- formation of SiH2I and CH3I from SiH2I2 and CH3 via gas-phase abstraction: ωB97M-V//ωB97X-D3(BJ) reaction enthalpy at 298 K 67.7 kJ/mol, Gibbs energy of reaction at 100 °C and 1 bar 62.0 kJ/mol, Gibbs energy of reaction at 200 °C and 1 bar 60.6 kJ/mol, Gibbs energy of reaction at 300 °C and 1 bar 59.3 kJ/mol, Gibbs energy of reaction at 400 °C and 1 bar 58.2 kJ/mol
- gas-phase reaction Ba(OEt)2 → Ba(OH)(OEt) + C2H4: r²SCAN-D4//PBE0-D3(BJ) (remark: not checked against measurements) reaction enthalpy at 298 K 65.1 kJ/mol